According to r2SCAN, tetragonal Ca$_2$Ir$_4$GeAs$_3$ (P$\bar{4}$m2) has a volume of 17.9 Å³ per atom.